Computed values

Task: estimate the r2SCANh result for rock-salt ThGe.
Answer: theoretical bandgap energy 0.00 eV

Q: What does DFT-r2SCAN give for Mg2GeS4 (space group Pnma)?
A: The shear modulus G is 32 GPa and the elastic modulus is 81 GPa.

Task: estimate the DFT-r2SCAN result for Ba2FeO4 (space group I4/mmm) (remark: the magnetic order is undecided).
Answer: maximum atomic magnetic moment μ_max 3.15 μ_B, magnetic polarization J 0.43 T, unsigned degree of spin polarisation at E_F 33 % and lowest energy among non-FM spin configurations, referenced to FM 1 meV per magnetic atom

Task: estimate the DFT-r2SCAN result for the ordered CsBa0.5Sr0.5SiTe3 (001) surface (space group C2).
Answer: specific surface energy 0.18 J/m²

Q: What does r2SCAN+rVV10 give for Ti5Al3N3 (space group P3m1)?
A: The ΔE_f is -1.31 eV/atom.

Q: What does r2SCAN+U give for NiV2O6 (space group P2/m)?
A: The theoretical density is 3.88 g/cc and the energy relative to competing phases is 22 meV per atom.

Task: estimate the DFT-r2SCAN result for RbZr5ON5 (space group P21/m).
Answer: mean surface energy of the equilibrium morphology 0.72 J/m², proportion of the equilibrium particle surface occupied by the dominant facet type 68 %, flatness of the equilibrium crystal shape 3.85, Wulff shape elongation 1.1, sphericity of the equilibrium crystal shape 0.65 and nanoparticle formation energy (size 5 nm) -1.851 eV/atom

Q: What does r2SCAN+rVV10 give for TlAl3(BO3)4 (space group C2/c)?
A: The energy of the next band above the CBM at the same k-point, relative to the CBM is 0.50 eV, the minimum VB1–VB2 splitting over states near the VBM is 0.01 eV, the lowest hole effective mass in any crystal direction is 3.52 mₑ, the hole effective mass in the heaviest direction is 40.52 mₑ, the energy separation between the VBM and the opposite-spin valence band edge is 0.00 eV and the separation ΔE between the top valence band and the next lower band at the hole band edge is 0.25 eV.